Computed values

Calculations on Hf$_5$NiSn$_3$ in P6$_3$/mcm, #193 with r2SCAN yield a Hf 5d electron count per atom (filled states) of 3.2, an occupied Hf 5d band centre relative to E$_F$ of -2.02 eV, a Ni 3d electron count per atom (filled states) of 8.8, an occupied Ni 3d band centre relative to E$_F$ of -2.33 eV, a Sn 5s electron count per atom (filled states) of 1.3 and an occupied Sn 5s band centre relative to E$_F$ of -8.05 eV.
Calculations on Sc$_3$NiPd$_2$Al$_3$ in P$\bar{6}$2m, #189 with r2SCAN yield a Sc 3d electron count per atom (filled states) of 1.8, an occupied Sc 3d band centre relative to E$_F$ of -2.13 eV, a Ni 3d electron count per atom (filled states) of 8.9, an occupied Ni 3d band centre relative to E$_F$ of -2.17 eV, a Pd 4d electron count per atom (filled states) of 9.3 and an occupied Pd 4d band centre relative to E$_F$ of -3.84 eV.
Calculations on C$_{26}$H$_{36}$Cd$_2$N$_2$Se$_6$ in P$\bar{1}$, #2 with r²SCAN+rVV10 yield a N 2p electron count per atom (filled states) of 2.3, a band center ε_2p − E$_{VBM}$ of occupied N states of -7.88 eV, a H 1s electron count per atom (filled states) of 0.6, a band center ε_1s − E$_{VBM}$ of occupied H states of -6.82 eV, a Cd 4d electron count per atom (filled states) of 10 and a band center ε_4d − E$_{VBM}$ of occupied Cd states of -8.28 eV.
Calculations on NbTcP in Pnma, #62 with r2SCAN yield a Nb 4d electron count per atom (filled states) of 4.3, an occupied Nb 4d band centre relative to E$_F$ of -2.97 eV, a Tc 4d electron count per atom (filled states) of 6.2, an occupied Tc 4d band centre relative to E$_F$ of -2.77 eV, a P 3p electron count per atom (filled states) of 3.5 and an occupied P 3p band centre relative to E$_F$ of -5.41 eV.